DFT results

When a Zn atom occupying an In lattice site paired with a N atom occupying an O lattice site (Zn(In)–N(O)) in bixbyite In2O3 (space group Ia-3) (charge +2, spin 1, on the In site with 6 O at a mean 2.19 Å, about C1 symmetry, nucleus: In with 5 O at 2.09 to 2.19 Å, 3.4 Å from the atom with the most spin) is calculated with DFT-HSE06 (remark: the isotropic part lacks core polarization), the principal ¹¹⁵In hyperfine value (smallest in size) is -0.84 MHz, the principal ¹¹⁵In hyperfine value (middle in size) is -1.61 MHz and the principal ¹¹⁵In hyperfine value (largest in size) is 6.96 MHz.